First-principles data

Crystal & Symmetry & Case & Functional & Remark & E_vac − E_CBM [eV] \\
\hline
monoclinic NaGaAs(001) surface & C2/m & 7.1 Å slab & HSE06 & - & 2.26 \\
hexagonal lutetium oxyselenide(11-20) surface & P6₃/mmc & 5.6 Å slab & HSE06 & - & 2.67 \\
KLiS & P63/mmc & (11-20) surface, 6.2 Å film & HSE06 & - & 1.78 \\
monoclinic NaSnF₂Br(010) surface & P2₁/m & 6.1 Å slab & HSE06 & - & 1.53 \\
orthorhombic CsK₂Cl₃(010) surface & Immm & 6.6 Å slab & optPBE-vdW & - & 1.74 \\
monoclinic Na₅Cl₄Br(010) surface & C2/m & 6.0 Å slab & PBEsol+D3(BJ) & - & 2.10 \\
orthorhombic InGaSb₂(110) surface & Pmc2₁ & 3.9 Å slab & r2SCAN & - & 3.63 \\
rhombohedral Pb₃CdS₂Se₂(11-20) surface & R-3m & 6.2 Å slab & SCAN+rVV10 & - & 4.50 \\
tetragonal rubidium tetrachlorochromate(II) & I4/mmm & (100) facet, 12.4 Å slab & HSE12s & doubtful & 2.46 \\
germanium ditelluride & - & (001)-oriented film, ~12 Å thick, outermost Te replaced by Se & optB86b-vdW & - & 4.95 \\
monoclinic BeTlBr₃(001) surface & C2/m & 5.4 Å slab & GAM & - & 2.73 \\
monoclinic Hg₂Zn₂STe₃(010) surface & Cm & 8.7 Å slab & r2SCAN+D4 & - & 4.04 \\
rhombohedral Bi₂Se₂Te & R3m & 2D form, 2 monolayers & HLE17 & doubtful & 5.39 \\
trigonal In₂AlNAs₂(11-20) surface & P3m1 & 5.9 Å slab & r2SCAN+D3(BJ)-ATM & - & 4.45 \\
orthorhombic CdSn₂S₃ & Imm2 & 2D form, 1L & rVV10 & - & 3.62 \\
monoclinic Hf₃ZrSe₆Te₂ & Cm & 2D form, 2 monolayers & HISS+SOC & - & 4.86 \\
In4PAs3 & Pmn21 & (100) surface, 4.3 Å film & PBEsol+D3 & - & 3.65 \\
monoclinic GaAl₂N₃(010) surface & Cc & 9.4 Å slab & rev-vdW-DF2 & - & 3.51 \\
orthorhombic K₂TlPO₄(100) surface & Imm2 & 5.7 Å slab & HSE06 & - & 0.55 \\
Ba3GeO & Pnma & (100) surface, 15.1 Å film & r2SCAN & - & 1.52 \\
tetragonal Rb₂NiBr₅(100) surface & I4mm & 7.4 Å slab & r2SCAN & - & 5.76 \\
Mn2CoO6 & - & sheet & r2SCAN+rVV10 & - & 7.64 \\
rhombohedral CdInAsS(11-20) surface & R3m & 8.5 Å slab & PBEsol & - & 4.13 \\
monoclinic HgZn₄SeTe₄(010) surface & Cm & 6.4 Å slab & r2SCAN+rVV10 & - & 3.53 \\
SrSnS3 & R-3 & (11-20) surface, 10.2 Å film & PBEsol & - & 4.79 \\
monoclinic SnBiSbTe₄ & P2/m & 2D form, 1L & LDA & - & 4.31 \\
rhombohedral Y₂PtTe(11-20) surface & R-3m & 6.1 Å slab & r2SCAN+D3(BJ) & - & 3.13 \\
triclinic RbSbF₃Br(010) surface & P-1 & 6.8 Å slab & r2SCAN+D4 & - & 1.93 \\
CaSn2Te3 & P-3m1 & (11-20) surface, 4.5 Å film & HSE06 & - & 2.97 \\
PdTeI2 & P21/m & sheet, 1 layer & rev-vdW-DF2 & - & 5.47 \\
orthorhombic lithium oxide(001) surface & Pnma & 11.7 Å slab & HSE12s & - & 0.89 \\
tetragonal BeCd₃S₄(100) surface & I-42m & 8.4 Å slab & r2SCAN & - & 5.33 \\